First-principles data

thermal ALD of CoSi2 on Si-terminated CoSi2(111) from Co(EtCp)2, then Si2H6, doses: 10 Pa for 2 s then 100 Pa for 10 s, with 5 s purges by a mean-field microkinetic model on optB88-vdW//rev-vdW-DF2 (worse than guessing on published processes) (remark: this model missed its lab check; growth from the precursor alone may be false; the model has no sink for the precursor's carbon, so any that stays limits growth; no growth of CoSi2, with solid C favoured; that may be false, as this functional puts deposition too far uphill; not yet steady) => net Co GPC at 300 °C 0.099 atoms/nm², net Si GPC at 300 °C 0.20 atoms/nm²